First-principles data

According to rev-vdW-DF2, C2H5/Al3Ta(110) adlayer system with Al termination (in-plane cell area 1.4 nm²) has a surface work function at 6.5 adsorbates/nm² of 4.34 eV and a surface work function at 7.2 adsorbates/nm² of 4.33 eV.